compound  case  theory  remark  result
bare Ta(110)  ordered monolayer of the phosphonic acid C4H11O3P (R-PO(OH)2 → RPO3* + H2, R = butyl), 5.21 molecules per nm², 2 per cell  optB88-vdW on rev-vdW-DF2 geometries  this kind of calculation missed its lab check; such changes were mostly too negative; noisy by about 0.05 eV  change in work function on coating -2.87 eV
bare RuAl(110)  ordered monolayer of the carboxylic acid C11H5F17O2 (R-COOH → RCOO* + ½ H2, R = 1H,1H,2H,2H-perfluorodecyl), 2.66 molecules per nm², 1 per cell  rev-vdW-DF2  this kind of calculation missed its lab check; r2SCAN+rVV10's magnetism here may be an artefact; such changes were mostly too negative  change in work function on coating -0.51 eV
bare Au(111)  ordered monolayer of the carboxylic acid C12H24O2 (R-COOH → RCOO* + ½ H2, R = undecyl), 3.92 molecules per nm², 2 per cell  optB88-vdW on rev-vdW-DF2 geometries  this kind of calculation missed its lab check; such changes were mostly too negative; noisy by about 0.05 eV; without the herringbone reconstruction  change in work function on coating -0.60 eV
bare m-ZrO₂(1̄11) surface  ordered monolayer of the thiol C11H25NS (R-SH → RS* + H*, R = 11-aminoundecyl, H* on a surface anion), molecules packed at 2.25 per nm², 1 to a cell  BEEF-vdW on rev-vdW-DF2 geometries  this kind of calculation missed its lab check; such changes were mostly too negative  change in work function on coating (the step in the vacuum level, with no band bending) -1.30 eV
clean AlN(101̄0)  ordered monolayer of the phosphonic acid C11H23O3P (R-PO(OH)2 → RPO3H* + H*, R = undec-10-enyl, H* on a surface anion), molecules packed at 2.59 per nm², 2 to a cell  r²SCAN+rVV10 on rev-vdW-DF2 geometries  this kind of calculation missed its lab check; such changes were mostly too negative; protons moved, so the layer isn't quite the equation's product  change in work function on coating (the step in the vacuum level, with no band bending) 1.04 eV
pristine (111) facet of Pt  ordered monolayer of the carboxylic acid C12H24O3 (R-COOH → RCOO* + ½ H2, R = 11-hydroxyundecyl), molecules packed at 3.75 per nm², 1 to a cell  rev-vdW-DF2  this kind of calculation missed its lab check; such changes were mostly too negative  change in work function on coating -1.70 eV
pristine (111) facet of Ni  ordered monolayer of the carboxylic acid C9H18O2 (R-COOH → RCOO* + ½ H2, R = octyl), molecules packed at 3.85 per nm², 1 to a cell  rev-vdW-DF2  this kind of calculation missed its lab check; such changes were mostly too negative  change in work function on coating -1.39 eV
pristine (0001) facet of Co  ordered monolayer of the carboxylic acid C12H25NO2 (R-COOH → RCOO* + ½ H2, R = 11-aminoundecyl), molecules packed at 5.44 per nm², 2 to a cell  BEEF-vdW on rev-vdW-DF2 geometries  this kind of calculation missed its lab check; such changes were mostly too negative  change in work function on coating -2.12 eV
pristine (111) facet of Rh  ordered monolayer of the phosphonic acid C6H7O3P (R-PO(OH)2 → RPO3* + H2, R = phenyl), molecules packed at 4.6 per nm², 2 to a cell  rev-vdW-DF2  this kind of calculation missed its lab check; such changes were mostly too negative  change in work function on coating -1.35 eV
pristine (111) facet of Al  ordered monolayer of the amine C10H6F17N (R-NH2 → RNH2*, R = 1H,1H,2H,2H-perfluorodecyl), molecules packed at 2.9 per nm², 1 to a cell  r²SCAN+rVV10 on rev-vdW-DF2 geometries  this kind of calculation missed its lab check; such changes were mostly too negative; a thicker slab binds a little more weakly  change in work function on coating -1.34 eV
rutile SnO₂, clean (110) surface  ordered monolayer of the phosphonic acid C4H11O3P (R-PO(OH)2 → RPO3H* + H*, R = butyl, H* on a surface anion), molecules packed at 2.33 per nm², 1 to a cell  r²SCAN+rVV10 on rev-vdW-DF2 geometries  this kind of calculation missed its lab check; sensitive to the slab's thickness; such changes were mostly too negative; protons moved, so the layer isn't quite the equation's product  change in work function on coating (the step in the vacuum level, with no band bending) -1.24 eV
bare Ti(0001)  ordered monolayer of the carboxylic acid C9H18O2 (R-COOH → RCOO* + ½ H2, R = octyl), 3.85 molecules per nm², 2 per cell  optB88-vdW on rev-vdW-DF2 geometries  this kind of calculation missed its lab check; r2SCAN+rVV10's magnetism here may be an artefact; such changes were mostly too negative; noisy by about 0.05 eV; a carboxylate has bent over, and binds through its carbon too; without spin, though the layer may be magnetic  change in work function on coating -1.46 eV
bare tetragonal SrTiO3(001), SrO-ended  ordered monolayer of the thiol C18H38S (R-SH → RS* + H*, R = octadecyl, H* on a surface anion), molecules packed at 3.3 per nm², 1 to a cell  rev-vdW-DF2  this kind of calculation missed its lab check; such changes were mostly too negative  change in work function on coating (the step in the vacuum level, with no band bending) 2.40 eV
clean ZrN(100)  ordered monolayer of the carboxylic acid C9H18O2 (R-COOH → RCOO* + ½ H2, R = octyl), molecules packed at 3.18 per nm², 1 to a cell  BEEF-vdW on rev-vdW-DF2 geometries  this kind of calculation missed its lab check; such changes were mostly too negative  change in work function on coating 0.16 eV
hydroxylated monoclinic HfO₂(1̄11) with terminal and bridging OH densities of 2.3 and 2.3 nm⁻² respectively  ordered monolayer of the aminosilane C12H29NSi (O-H* + R-SiMe2(NMe2) → O-SiMe2R* + HNMe2, R = octyl), molecules packed at 2.29 per nm², 1 to a cell  r²SCAN+rVV10 on rev-vdW-DF2 geometries  this kind of calculation missed its lab check; such changes were mostly too negative  change in work function on coating (the step in the vacuum level, with no band bending) -0.34 eV
uncoated W₂N(001) in the tetragonal β-Mo₂N structure type  ordered monolayer of the phosphonic acid C6H7O3P (R-PO(OH)2 → RPO3H* + ½ H2, R = phenyl), molecules packed at 3.64 per nm², 2 to a cell  optB88-vdW on rev-vdW-DF2 geometries  this kind of calculation missed its lab check; such changes were mostly too negative; noisy by about 0.05 eV  change in work function on coating -1.64 eV